Q: What does DFT-PBEsol give for CdTi (P-6m2)?
A: The ab-plane electron-phonon resistivity at 300 K is 46.04 μΩ-cm, the phonon-induced electrical resistivity in the c direction at 300 K is 773.2 μΩ-cm, the λ_ep is 0.816 and the electron mean free path at 300 K is 4.579 nm.

Q: What does DFT-r2SCAN give for LiPt2Ru (No. 123) (fixed RuPt2Au cell)?
A: The ab-plane electron-phonon resistivity at 300 K is 12.65 μΩ-cm, the phonon-induced electrical resistivity in the c direction at 300 K is 54.37 μΩ-cm, the λ_ep is 0.527 and the electron mean free path at 300 K is 5.059 nm.

Q: What does DFT-r2SCAN give for CdPt2Sc (No. 119) (fixed ScPt2In cell)?
A: The ab-plane electron-phonon resistivity at 300 K is 11.21 μΩ-cm, the phonon-induced electrical resistivity in the c direction at 300 K is 12.67 μΩ-cm, the λ_ep is 0.218 and the electron mean free path at 300 K is 14.85 nm.

Task: estimate the DFT-r2SCAN result for CdYSi (No. 189).
Answer: ab-plane electron-phonon resistivity at 300 K 102.7 μΩ-cm, phonon-induced electrical resistivity in the c direction at 300 K 91.88 μΩ-cm, λ_ep 0.775 and electron mean free path at 300 K 2.299 nm

Task: estimate the DFT-r2SCAN result for Al3ZnSr3Si2 (No. 189).
Answer: ab-plane electron-phonon resistivity at 300 K 137.3 μΩ-cm, phonon-induced electrical resistivity in the c direction at 300 K 71.37 μΩ-cm, λ_ep 1.066 and electron mean free path at 300 K 3.431 nm

Task: estimate the DFT-r2SCAN result for AuZr4Ge (No. 97).
Answer: ab-plane electron-phonon resistivity at 300 K 148.1 μΩ-cm, phonon-induced electrical resistivity in the c direction at 300 K 86.64 μΩ-cm, λ_ep 1.061 and electron mean free path at 300 K 1.511 nm

Q: What does DFT-r2SCAN give for Y2S (No. 186) (fixed Sc2S cell)?
A: The ab-plane electron-phonon resistivity at 300 K is 60.35 μΩ-cm, the phonon-induced electrical resistivity in the c direction at 300 K is 100.5 μΩ-cm, the λ_ep is 0.355 and the electron mean free path at 300 K is 5.635 nm.

Q: What does DFT-r2SCAN give for VZr2Si2 (No. 127) (fixed Nb2VSi2 cell)?
A: The ab-plane electron-phonon resistivity at 300 K is 12.71 μΩ-cm, the phonon-induced electrical resistivity in the c direction at 300 K is 14.43 μΩ-cm, the λ_ep is 0.150 and the electron mean free path at 300 K is 13.57 nm.